Calculated properties

Compound	Space group	System	Method	Remark	Substitution energy [eV]
AlGa3P4	P-43m	Cd substituting for Al, 1 in 4	PET-OMat-S+D3(BJ) (machine-learned potential)	-	1.7
GeSi3C3Sn	P3m1, No. 156	nitrogen on the carbon site (next to 3 Si and 1 Sn), 1/12 substitution	PET-OMat-S (machine-learned potential)	-	0.2
GeSi9C2	Cm, No. 8	aluminum on the silicon site (site 4 of 9), 1/18 substitution	PET-OMAD-S (machine-learned potential)	-	0.5
molybdenum monophosphide	P3m1, No. 156	chlorine on the phosphorus site, 1/18 substitution	PBEsol	-	2.9
Ta4ZrC5	R-3m, No. 166	chlorine on the carbon site (site 2 of 3), 1/20 substitution	r2SCAN	-	2.4
chalcostibite CuSbS2	Pnma	Pb substituting for Sb, 1 in 8	LDA	doubtful: it includes the strain energy of another functional's geometry	0.0
Ge5Si7	R3, No. 146	tin on the germanium site (site 5 of 5), 1/10 substitution	PET-OMat-S (machine-learned potential)	-	0.4
TiTaC2	R-3m	Cl substituting for C, 1 in 14	PET-OMat-S (machine-learned potential)	-	2.0
TiTaAl4	Imma	Si substituting for Al (site 2 of 4), 1 in 16	PBE	-	0.1
Ga2NiLi	Fm-3m, No. 225	copper on the nickel site, 1/8 substitution	PET-OMat-S (machine-learned potential)	-	0.7
Ti2PbBaO6	I4mm, No. 107	nitrogen on the oxygen site (next to 2 Ti), 1/24 substitution	PBEsol	-	5.1
Si3As4	P31c	Al substituting for Si (site 2 of 2), 1 in 12	r2SCAN	-	-0.8
TiS2	I41/amd	V substituting for Ti, 1 in 8	PET-OMat-S (machine-learned potential)	-	1.5
PdPtSi2	Pmn2_1, No. 31	nickel on the palladium site, 1/8 substitution	PBE	-	0.2
GaAl3O6	Cm, No. 8	lead on the aluminum site (site 1 of 3), 1/9 substitution	optB86b-vdW	doubtful: it includes the strain energy of another functional's geometry	7.1
SrIn2As2	P63/mmc	P substituting for As, 1 in 12	r2SCAN	doubtful	0.1
Na5C3N6	Im-3m, No. 229	oxygen on the carbon site, 1/6 substitution	WC	-	2.6
zinc-blende SiGe	-	bismuth on the silicon site, 1/16 substitution	LAK	-	1.8
cuprostibite (dicopper antimonide)	-	iron on the copper site (12-fold site), 1/16 substitution	r2SCAN	doubtful: it includes the strain energy of another functional's geometry	0.4
B1 sodium hydride	-	tin on the sodium site, 1/16 substitution	optB88-vdW	doubtful: it includes the strain energy of another functional's geometry	3.6
CdH2O2	-	fluorine on the oxygen site in a sheet, 1/14 substitution	PBEsol	-	0.8
Cd3Hg3S2Se4	P3m1	Cl substituting for Se (site 2 of 4), 1 in 12	MACE-MPA-0 (machine-learned potential)	-	-0.5
wolfram	-	substitutional silver atom, 1/32 substitution	PET-MAD-S 1.6 (machine-learned potential)	-	2.4
wurtzite lithium bromide	-	silver on the lithium site, 1/18 substitution	MS2	doubtful: it includes the strain energy of another functional's geometry	2.9
Mo2SeTe3	P3m1, No. 156	arsenic on the selenium site, 1/4 substitution	LDA	doubtful: it includes the strain energy of another functional's geometry	1.1
trisodium bismuthide	Fm-3m, No. 225	germanium on the bismuth site, 1/8 substitution	PBEsol	-	1.7
LaCsS2	R-3m, No. 166	antimony on the sulfur site, 1/14 substitution	LAK	doubtful: it includes the strain energy of another functional's geometry	4.0
pyrite iridium(IV) oxide	-	indium on the iridium site, 1/8 substitution	r2SCAN	-	-1.5
Cd5MgTe6	P3m1, No. 156	zinc on the cadmium site (site 4 of 5), 1/15 substitution	PBEsol	-	0.0
Sn2S3Te	R-3m, No. 166	phosphorus on the sulfur site, 1/12 substitution	r2SCAN	doubtful: it includes the strain energy of another functional's geometry	2.0
GaSc2N3	P-3m1, No. 164	silicon on the gallium site, 1/4 substitution	SevenNet-0+D3(BJ) (machine-learned potential)	-	-0.7
Zn2MgO3	Pmm2, No. 25	lanthanum on the magnesium site, 1/8 substitution	r2SCAN+D3(BJ)	-	0.1